{"formula": "cubic Sc6Al2N", "sg": "Fm-3m", "xc": "r2SCAN", "formation energy [eV atom⁻¹]": -0.77}
{"formula": "1T-titanium ditelluride", "xc": "LDA", "formation energy [eV atom⁻¹]": -0.76, "expt.": "formation enthalpy = -50.9 kcal/mol"}
{"formula": "ScRhCoIn", "sg": "F-43m", "xc": "r2SCAN+rVV10", "formation energy [eV atom⁻¹]": -0.54}
{"formula": "rhombohedral Mg2Pd3Sn2", "sg": "R3m", "xc": "PET-OMat-S (machine-learned potential)", "formation energy [eV atom⁻¹]": -0.64}